| crystal | space group | system | theory | remark | result |
|---|---|---|---|---|---|
| LaScMn6Rh6P8 | P-6m2 | - | DFT (PBEsol) | - | crystallographic density D<sub>x</sub> 8.038 g/cc; mean distance to the closest neighbouring atom 2.395 angstrom; cell length a 6.775 angstrom; c-axis length 7.165 angstrom; Sc–neighbour distance averaged over the 12 closest atoms 2.910 angstrom; La–neighbour distance averaged over the 12 closest atoms 2.960 angstrom |
| HfTi2In | P4/mmm | - | r2SCAN meta-GGA | - | DOS near E<sub>F</sub> (about ±0.4 eV) 1.109 states/eV per atom |
| CaPd6In6 | Immm | Au substituting for Pd (site 2 of 2), 16.7% Au | SCAN+rVV10 | - | DOS near E<sub>F</sub> (about ±0.4 eV) 0.464 states/eV per atom |
| HfBi<sub>2</sub>SrSO<sub>5</sub> | P1, No. 1 | - | DFT (PBEsol) | doubtful: the cell and its end members may not have kept one structure | SrBi<sub>2</sub>HfO<sub>6</sub>–SrBi<sub>2</sub>HfS<sub>6</sub> mixing energy (R3 endmembers as reference) -8.323 meV/atom |
| LiSnBr3 | P21/m | (010) surface, 4.3 Å film | MS-PBEl | - | VBM depth below vacuum 6.3 eV |
| Y6SiTe3Se2 | C2/m | - | BEEF-vdW | - | DOS near E<sub>F</sub> (about ±0.4 eV) 0.421 states/eV per atom |
| RbTe | Pbam, No. 55 | neutral Vac<sub>Te</sub> center, 32-atom cell, Te-rich | DFT (PBEsol) | - | formation energy 0.8 eV |
| Pt<sub>4</sub>Rh | - | thin (110)-oriented layer, about 9 Å thick ({210} on the underlying cubic axes) | HLE17 | - | work function φ 6.2 eV |